Calculated properties

Mg$_{3}$B$_{2}$Se$_{6}$ (Pnnm); PBE+D3; calculated smallest valence-to-conduction band gap at the same k-point 1.493 eV
Al2TaVO8 (P2), on the lattice of Al2TaNbO8; r2SCAN+rVV10; calculated smallest valence-to-conduction band gap at the same k-point 2.117 eV
silicon monophosphide, 2D form, +2% biaxial strain in its plane; r2SCAN meta-GGA; calculated smallest valence-to-conduction band gap at the same k-point 1.937 eV
AlGaAsSb (Pmm2); HSE06 hybrid DFT; calculated smallest valence-to-conduction band gap at the same k-point 1.037 eV
GaInSc$_{2}$Se$_{6}$ (R3); HSE06 hybrid DFT; calculated smallest valence-to-conduction band gap at the same k-point 1.677 eV
BiRb$_{3}$Cl$_{6}$ (Fm-3m), on the lattice of Cs3BiCl6; HSE06@PBE; calculated smallest valence-to-conduction band gap at the same k-point 4.895 eV
Mg3Sb2 (P-3m1); GW (G0W0@PBE); calculated smallest valence-to-conduction band gap at the same k-point 1.675 eV
W$_{3}$MoSe$_{8}$, 2D form, +2% biaxial strain in its plane; LAK; calculated smallest valence-to-conduction band gap at the same k-point 1.440 eV
carborundum (P3m1), -1.5% biaxial strain in the (10-10) plane; GGA-PBE; calculated smallest valence-to-conduction band gap at the same k-point 2.784 eV [expt.: unstrained SiC (cubic, F-43m): smallest direct gap 6.0 eV (300 K)]
MgPbLi$_{2}$P$_{2}$O$_{8}$ (P-3); rev-vdW-DF2; calculated smallest valence-to-conduction band gap at the same k-point 4.809 eV
Al$_{7}$GaN$_{8}$ (Cm), at 7.5 GPa; GGA-PBEsol; calculated smallest valence-to-conduction band gap at the same k-point 4.039 eV
Al$_{3}$As$_{2}$Sb (P3m1), on the lattice of Ga3As2Sb; PBE+D3; calculated smallest valence-to-conduction band gap at the same k-point 0.684 eV
wurtzite MgTe (P63mc), +1.5% biaxial strain in the (0001) plane, other dimensions held; GW (G0W0@PBE); calculated smallest valence-to-conduction band gap at the same k-point 3.331 eV [expt.: unstrained MgTe (β, wurtzite, P63mc): band gap 3.49 eV (direct)]
HgAg$_{2}$SiTe$_{4}$ (I-42m); r2SCAN meta-GGA; calculated smallest valence-to-conduction band gap at the same k-point 0.208 eV
wurtzite beryllium sulphide; WC; calculated smallest valence-to-conduction band gap at the same k-point 4.962 eV
Ti$_{2}$ZrHfO$_{8}$ (Pmmm), +1% biaxial strain in the (001) plane; HSEsol; calculated smallest valence-to-conduction band gap at the same k-point 3.313 eV
GaAlN2 (Pmn21), +0.8% biaxial strain in the (001) plane; HSE06@PBE; calculated smallest valence-to-conduction band gap at the same k-point 3.962 eV
calcium dichloride (Fm-3m); GW (G0W0@LDA); calculated smallest valence-to-conduction band gap at the same k-point 7.765 eV [expt.: CaCl2 (Pnnm): band gap 10.5 eV (single crystal, XPS and quantum yield)]
SnSiO4 (Cmmm); HSE03; calculated smallest valence-to-conduction band gap at the same k-point 3.690 eV
wurtzite cuprous chloride (P6$_{3}$mc), -0.5% biaxial strain in the (0001) plane; GW (G0W0@LDA); calculated smallest valence-to-conduction band gap at the same k-point 1.567 eV [expt.: unstrained CuCl (F-43m): band gap 3.4 eV (direct)]
YGaIn$_{2}$N$_{4}$ (Cm); PBE0@PBE; calculated smallest valence-to-conduction band gap at the same k-point 1.970 eV
Al$_{4}$P$_{3}$As (Cm), -3.6% uniaxial strain along [010], other dimensions held; HSE06@PBE; calculated smallest valence-to-conduction band gap at the same k-point 2.102 eV
WSnO$_{5}$ (Pmn2$_{1}$); HSE06@PBE; calculated smallest valence-to-conduction band gap at the same k-point 2.839 eV
Zr$_{3}$HfO$_{8}$ (I-42m); GW (G0W0@PBEsol); calculated smallest valence-to-conduction band gap at the same k-point 5.803 eV
Si$_{2}$CGe (I-42d), +2% biaxial strain in the (001) plane; WC; calculated smallest valence-to-conduction band gap at the same k-point 0.181 eV
Ge$_{2}$N$_{2}$O (Cmc2$_{1}$); AM05; calculated smallest valence-to-conduction band gap at the same k-point 2.672 eV
Be$_{3}$CdSeTe$_{3}$ (Pmm2); HSE06 hybrid DFT; calculated smallest valence-to-conduction band gap at the same k-point 2.896 eV
Sc$_{2}$LuN$_{3}$ (Immm), +2.4% uniaxial strain along [001]; HSE06 hybrid DFT; calculated smallest valence-to-conduction band gap at the same k-point 1.729 eV
InAl$_{3}$N$_{4}$ (P6$_{3}$mc), +3% biaxial strain in the (0001) plane; GGA-PBEsol; calculated smallest valence-to-conduction band gap at the same k-point 2.277 eV
BaSn3O4 (Cm), on the lattice of PbSn3O4; r2SCAN+rVV10; calculated smallest valence-to-conduction band gap at the same k-point 1.100 eV
Sn2SSe3 (P-3m1), -3% biaxial strain in the (0001) plane; PBE0@PBE; calculated smallest valence-to-conduction band gap at the same k-point 2.040 eV
Sc$_{2}$Ge$_{2}$Te$_{5}$ (P-3m1); GW (G0W0@PBE); calculated smallest valence-to-conduction band gap at the same k-point 1.028 eV